Calculated properties

Mg2MnTi3O8 (R3m) | DFT-r2SCAN | maximum local magnetic moment: 3.90 μ_B | μ_0M: 0.23 T | magnitude of the spin polarization at the Fermi level: 100 % | energy advantage of parallel spin alignment over the best alternative arrangement: -18 meV per magnetic atom